First-principles data

According to rev-vdW-DF2, the reaction NH2* + NH* → NH3* + N* on N-terminated ε-TaN(10-11) has a N-H bond length in the transition state (breaking bond) of 1.34 Å, a r(N···H) of the newly forming bond in the transition structure of 1.34 Å, a magnitude of the TS imaginary frequency with the slab atoms held fixed of 1426 cm⁻¹, a net Bader charge of the adsorbate at the transition state of -1.46 e and a ZPE difference between transition state and initial state of -0.12 eV.
At the rev-vdW-DF2 level, the process Mo(NH2)F4(a) → Mo(HF)(NH)F3(a) on a β-Mo2N(001) slab terminated by Mo/N shows a N-H bond length in the transition state (breaking bond) of 1.38 Å, a r(F···H) of the newly forming bond in the transition structure of 1.12 Å, a magnitude of the TS imaginary frequency with the slab atoms held fixed of 740 cm⁻¹, a net Bader charge of the adsorbate at the transition state of -1.42 e and a ZPE difference between transition state and initial state of -0.17 eV.
According to rev-vdW-DF2, the reaction Ti(N(CH3)2)(NH2)(Cp)* → Ti(N(CH3)2)Cp(NH)* + H* on N/Ti-terminated TiN(100) has a N-H bond length in the transition state (breaking bond) of 1.38 Å, a magnitude of the TS imaginary frequency with the slab atoms held fixed of 1418 cm⁻¹, a net Bader charge of the adsorbate at the transition state of -0.07 e and a ZPE difference between transition state and initial state of -0.15 eV.
At the rev-vdW-DF2 level, the reaction N(CH3)2* + NH3* → HN(CH3)2* + NH2* on Mo(111) shows a N-H bond length in the transition state (breaking bond) of 1.28 Å, a r(N···H) of the newly forming bond in the transition structure of 1.35 Å, a magnitude of the TS imaginary frequency with the slab atoms held fixed of 1114 cm⁻¹, a net Bader charge of the adsorbate at the transition state of -0.54 e and a ZPE difference between transition state and initial state of -0.10 eV.
At the rev-vdW-DF2 level, the reaction CH3NHC* → CH3NC* + H* on Ru(0001) shows a N-H bond length in the transition state (breaking bond) of 1.49 Å, a magnitude of the TS imaginary frequency with the slab atoms held fixed of 1280 cm⁻¹, a net Bader charge of the adsorbate at the transition state of -0.48 e and a ZPE difference between transition state and initial state of -0.23 eV.
At the rev-vdW-DF2 level, the reaction NHNH* → NHN* + H* on Rh(211) shows a N-H bond length in the transition state (breaking bond) of 1.46 Å, a magnitude of the TS imaginary frequency with the slab atoms held fixed of 1192 cm⁻¹, a net Bader charge of the adsorbate at the transition state of -0.54 e and a ZPE difference between transition state and initial state of -0.24 eV.
According to rev-vdW-DF2, the reaction CNH* → CN* + H* on Si-terminated C49-TiSi2(021) (axes a < c < b) has a N-H bond length in the transition state (breaking bond) of 1.29 Å, a magnitude of the TS imaginary frequency with the slab atoms held fixed of 889 cm⁻¹, a net Bader charge of the adsorbate at the transition state of -1.07 e and a ZPE difference between transition state and initial state of -0.20 eV.